compound	functional	electronic density of states near the Fermi level (within about 0.2 eV) [states/eV per atom]	⟨vF⟩ [10⁵ m/s]	direction-averaged Drude plasma frequency [eV]	ρ0λ averaged over transport directions [10⁻¹⁶ Ω m²]
CrB-type TaB	PBEsol	0.205	6.678	5.153	13.92